r²SCAN+D3(BJ) gives VS2 [P-6m2, #187] (constrained to the MoS2 lattice) a DOS within ~0.2 eV of EF of 0.133 states/eV per atom, a spin polarization P close to the Fermi level of -65.89 % and a max. atomic spin moment ms of 1.029 μB. PET-OMat-S (machine-learned potential) gives Hf2FeIr2NiAl2 [P-4m2, #115] a Voigt–Reuss–Hill shear modulus of 68.64 GPa, a Young's modulus (Voigt–Reuss–Hill average) of 183.7 GPa, an elastic constant C11 of 291.0 GPa, an elastic constant C12 of 118.2 GPa, an elastic constant C13 of 156.8 GPa and an elastic constant C33 of 255.2 GPa. hybrid DFT (HSE06) predicts that Pb5S2Se2Te [C2/m] (-1.5% uniaxial strain along [010]) has an average volume per atom of 29.0 Å³/atom. DFT (r2SCAN) predicts that USbBi [P4/nmm, #129] (remark: doubtful: the cells may be in different spin or electronic states, so their differences needn't come from the stated change) has a magnetization M of 0.71 μ_B/atom.